harmonic transition-state theory on rev-vdW-DF2 gives Al(acac)(CH3) → Al(CH3) + acac, all adsorbed on Pt(111) (acac: acetylacetonate) (remark: this method missed its lab check on barriers; DFT didn't follow the whole path) a log10 of the forward rate constant in s⁻¹ (200 °C) of -1.6, a log10 of the forward rate constant in s⁻¹ (300 °C) of 1.1, a log10 of the forward rate constant in s⁻¹ (400 °C) of 2.9 and a log10 of the backward rate constant in s⁻¹ (300 °C, per site at unit coverages) of 11.5. harmonic transition-state theory on RPBE//rev-vdW-DF2 predicts that the reaction Cu(hfac)(cod)* → Cu(hfac)* + cod* on Al/Cu-terminated θ-CuAl2(101) (cod: 1,5-cyclooctadiene, hfac: hexafluoroacetylacetonate) (remark: it probably has a faster way to split) has a log10 of the forward rate constant in s⁻¹ (200 °C) of 10.7, a log10 of the forward rate constant in s⁻¹ (300 °C) of 11.2, a log10 of the forward rate constant in s⁻¹ (400 °C) of 11.6, a log10 of the backward rate constant in s⁻¹ (300 °C, per site at unit coverages) of 6.1 and a log10 of the reaction probability per collision from the gas (300 °C) of -5.9. harmonic transition-state theory on optB88-vdW//rev-vdW-DF2 predicts that the reaction H2O2* → 2 OH* on Ir(111) precovered with 7.8 CO per nm² (1.03 nm² cell) (remark: the same calculation in rev-vdW-DF2 missed its lab check on clean surfaces' barriers; the layer rearranges into a higher form than its reference, and a lower one may exist) has a log10 of the forward rate constant in s⁻¹ (200 °C) of 12.0, a log10 of the forward rate constant in s⁻¹ (300 °C) of 12.2, a log10 of the forward rate constant in s⁻¹ (400 °C) of 12.2 and a log10 of the backward rate constant in s⁻¹ (300 °C, per site at unit coverages) of -6.7. harmonic transition-state theory on RPBE//rev-vdW-DF2 gives RuCl2(CO)3(ads) → RuCl(CO)3(ads) + Cl(ads) on Ru(0001) at an O precoverage of 7.9 nm⁻² (slab area 1.02 × 10⁻¹⁴ cm² per cell) (remark: the barrier may be too high, as the path starts above the reactants' lowest state; may be too fast, as any rise to the separated fragments isn't counted) a log10 of the forward rate constant in s⁻¹ (200 °C) of 6.5, a log10 of the forward rate constant in s⁻¹ (300 °C) of 7.6, a log10 of the forward rate constant in s⁻¹ (400 °C) of 8.3 and a log10 of the reaction probability per collision from the gas (300 °C, if the layer doesn't block it) of -8.6. harmonic transition-state theory on r²SCAN+rVV10//rev-vdW-DF2 gives the reaction Al(CH3CH(CH2)CH3)3* → Al(CH3CH(CH2)CH3)2* + CH3CH(CH2)CH3* on Al/Ni-terminated NiAl(110) precovered with 2.4 Me-amd per nm² (1.64 nm² cell, Me-amd: N,N'-dimethylacetamidinate) (remark: the same calculation in rev-vdW-DF2 missed its lab check on clean surfaces' barriers; it may split as it lands; the layer rearranges into a higher form than its reference, and a lower one may exist; may be too fast, as any rise to the separated fragments isn't counted) a log10 of the forward rate constant in s⁻¹ (200 °C) of 5.7, a log10 of the forward rate constant in s⁻¹ (300 °C) of 6.3 and a log10 of the forward rate constant in s⁻¹ (400 °C) of 6.8. harmonic transition-state theory on rev-vdW-DF2 gives Hf(NH2)I3* + H* -> Hf(NH2)I2* + HI* on Hf/N-terminated HfN (100) (remark: this method missed its lab check on barriers; freeing the products takes more than this barrier; a reactant or product has no intact minimum) a log10 of the forward rate constant in s⁻¹ (200 °C, per site at unit coverages) of -14.8, a log10 of the forward rate constant in s⁻¹ (300 °C, per site at unit coverages) of -9.9 and a log10 of the forward rate constant in s⁻¹ (400 °C, per site at unit coverages) of -6.4. harmonic transition-state theory on optB88-vdW//rev-vdW-DF2 gives the reaction CH3* → CH2* + H* on Ni/Si-terminated NiSi(111) with 5.2 CH3 per nm² preadsorbed (slab area 1.16 × 10⁻¹⁴ cm² per cell) (remark: the same calculation in rev-vdW-DF2 missed its lab check on clean surfaces' barriers) a log10 of the forward rate constant in s⁻¹ (200 °C) of 5.0, a log10 of the forward rate constant in s⁻¹ (300 °C) of 6.4 and a log10 of the forward rate constant in s⁻¹ (400 °C) of 7.3. harmonic transition-state theory on r²SCAN+rVV10//rev-vdW-DF2 gives the reaction hfac* → CF3C(O)CC(CF3)O* + H* on Al/Cu-terminated η2-CuAl(001) (axes b < c < a) (hfac: hexafluoroacetylacetonate) (remark: the same calculation in rev-vdW-DF2 missed its lab check on barriers; a much lower path may exist) a log10 of the forward rate constant in s⁻¹ (200 °C) of -3.9, a log10 of the forward rate constant in s⁻¹ (300 °C) of -0.8, a log10 of the forward rate constant in s⁻¹ (400 °C) of 1.4 and a log10 of the backward rate constant in s⁻¹ (300 °C, per site at unit coverages) of 4.2. harmonic transition-state theory on optB88-vdW//rev-vdW-DF2 predicts that the reaction MoH2(EtCp)2* → MoH(EtCp)2* + H* on Mo(110) precovered with 9.1 O per nm² (1.75 nm² cell) (remark: the same calculation in rev-vdW-DF2 missed its lab check on clean surfaces' barriers; an adsorbate's ring lies on the surface, and has nearly left its metal; may be too fast, as any rise to the separated fragments isn't counted) has a log10 of the forward rate constant in s⁻¹ (200 °C) of 10.2, a log10 of the forward rate constant in s⁻¹ (300 °C) of 10.7 and a log10 of the forward rate constant in s⁻¹ (400 °C) of 11.0. harmonic transition-state theory on rev-vdW-DF2 gives the step MoCl4* + SiI3* → MoCl3* + SiClI3* on the Mo/Si-terminated (110) facet of tetragonal MoSi2 (remark: this method missed its lab check on barriers) a log10 of the forward rate constant in s⁻¹ (200 °C, per site at unit coverages) of -0.9, a log10 of the forward rate constant in s⁻¹ (300 °C, per site at unit coverages) of 1.6, a log10 of the forward rate constant in s⁻¹ (400 °C, per site at unit coverages) of 3.3 and a log10 of the backward rate constant in s⁻¹ (300 °C, per site at unit coverages) of 9.0. harmonic transition-state theory on RPBE//rev-vdW-DF2 predicts that the reaction Si3H8* → SiH3SiH2* + SiH3* on Si-terminated CoSi2(111) precovered with 0.7 iPr-dad per nm² (1.49 nm² cell, iPr-dad: 1,4-diisopropyl-1,4-diazabutadiene) (remark: the reactant is unbound in this method, so this means little) has a log10 of the forward rate constant in s⁻¹ (200 °C) of 0.8, a log10 of the forward rate constant in s⁻¹ (300 °C) of 2.7 and a log10 of the forward rate constant in s⁻¹ (400 °C) of 4.1. harmonic transition-state theory on r²SCAN+rVV10//rev-vdW-DF2 predicts that the reaction Rh(EtCp)(chd)* → Rh(EtCp)* + chd* on Rh(111) precovered with 7.6 O per nm² (1.57 nm² cell, chd: 1,3-cyclohexadiene) (remark: the same calculation in rev-vdW-DF2 missed its lab check on clean surfaces' barriers; the energy of spin polarization is rev-vdW-DF2's; the layer rearranges into a lower form than its reference; includes a transfer of charge that depends on the cell, and is probably overstated; the layer has a lower arrangement that the search missed; counts from the reactant's rearranged layer; the top may be too high, as its layer is in a higher form than the reactant's; the search may have missed a lower arrangement of the layer; DFT didn't follow the whole path; the slab's lower magnetic state isn't used; may be too fast, as any rise to the separated fragments isn't counted) has a log10 of the forward rate constant in s⁻¹ (200 °C) of 3.9, a log10 of the forward rate constant in s⁻¹ (300 °C) of 5.4 and a log10 of the forward rate constant in s⁻¹ (400 °C) of 6.4. harmonic transition-state theory on RPBE//rev-vdW-DF2 predicts that Br loss from MoO2Br2* to give MoO2Br* and Br* on the Si-terminated (110) facet of Mo3Si already carrying 7.4 Cl adatoms per nm² (slab area 1.35 × 10⁻¹⁴ cm² per cell) (remark: the layer rearranges into a higher form than its reference, and a lower one may exist; the barrier may be far too high, as the top wasn't joined to the reactant; no saddle, as the path falls straight to the products; may be too fast, as any rise to the separated fragments isn't counted) has a log10 of the forward rate constant in s⁻¹ (200 °C) of -8.8, a log10 of the forward rate constant in s⁻¹ (300 °C) of -5.3, a log10 of the forward rate constant in s⁻¹ (400 °C) of -2.8 and a log10 of the reaction probability per collision from the gas (300 °C, if the layer doesn't block it) of -24.3. harmonic transition-state theory on RPBE//rev-vdW-DF2 gives the reaction SiI2N(CH3)2* → SiIN(CH3)2* + I* on Si/Ti-terminated C54-TiSi2(131) (axes a < b < c) (remark: an adsorbate has partly split; no saddle was found on the path) a log10 of the forward rate constant in s⁻¹ (200 °C) of 12.9, a log10 of the forward rate constant in s⁻¹ (300 °C) of 13.0 and a log10 of the forward rate constant in s⁻¹ (400 °C) of 13.1. harmonic transition-state theory on r²SCAN+rVV10//rev-vdW-DF2 predicts that the reaction SiCl3N(CH3)2* → N(CH3)2* + SiCl3* on Si-terminated HfSi(210) (axes b < c < a) (remark: the same calculation in rev-vdW-DF2 missed its lab check on barriers; only an estimate, as no saddle converged; further bonds break past the saddle) has a log10 of the forward rate constant in s⁻¹ (200 °C) of 11.0, a log10 of the forward rate constant in s⁻¹ (300 °C) of 11.3, a log10 of the forward rate constant in s⁻¹ (400 °C) of 11.4, a log10 of the backward rate constant in s⁻¹ (300 °C, per site at unit coverages) of -0.2 and a log10 of the reaction probability per collision from the gas (300 °C) of 0.0. harmonic transition-state theory on optB88-vdW//rev-vdW-DF2 predicts that the dissociation of adsorbed SiBrCl2 to adsorbed SiBrCl and Cl on Sc/Si-terminated ScSi(010) (unit cell with c < a < b) (remark: the same calculation in rev-vdW-DF2 missed its lab check on barriers; the barrier may be too low, as DFT didn't follow the whole path) has a log10 of the forward rate constant in s⁻¹ (200 °C) of 11.7, a log10 of the forward rate constant in s⁻¹ (300 °C) of 11.8, a log10 of the forward rate constant in s⁻¹ (400 °C) of 11.9 and a log10 of the backward rate constant in s⁻¹ (300 °C, per site at unit coverages) of 0.7.